Calculated properties

* Ba-doped polar orthorhombic Hf0.5Zr0.5O2 (Pca2₁) with Ba on 3.12% of cation sites and charge-compensating vacancies on 1.56% of O sites, (111) film at -3% biaxial strain, one quasi-random Zr16Hf15BaO63 cell, single domain, axis 1 the long one and 3 along the polarization as counted from fluorite: LDA (remark: not checked against measurements) e33 piezoelectric coefficient -2.99 C/m2, e31 piezoelectric coefficient -1.03 C/m2, e32 piezoelectric coefficient -2.22 C/m2, e15 piezoelectric coefficient -0.08 C/m2, e24 piezoelectric coefficient 0.75 C/m2
* La-substituted wurtzite Al0.83Sc0.17N (2.08% cation-site substitution), stress-free, one quasi-random Al39Sc8LaN48 cell, single domain: LDA (remark: not checked against measurements) e33 piezoelectric coefficient 2.16 C/m2, e31 piezoelectric coefficient -0.72 C/m2, e15 piezoelectric coefficient -0.39 C/m2, e31,f -1.78 C/m2
* Gd-substituted wurtzite Ga0.75Sc0.25N (2.08% cation-site substitution), stress-free, one quasi-random Ga35Sc12GdN48 cell, single domain: r2SCAN (remark: not checked against measurements) e33 piezoelectric coefficient 1.49 C/m2, e31 piezoelectric coefficient -0.49 C/m2, e15 piezoelectric coefficient -0.27 C/m2, e31,f -1.16 C/m2
* Sc-substituted wurtzite GaN (33.3% cation-site substitution), (0001) film at +1% biaxial strain, one quasi-random Ga32Sc16N48 cell, single domain: LDA (remark: not checked against measurements) e33 piezoelectric coefficient 2.22 C/m2, e31 piezoelectric coefficient -0.55 C/m2, e15 piezoelectric coefficient -0.22 C/m2, e31,f -1.91 C/m2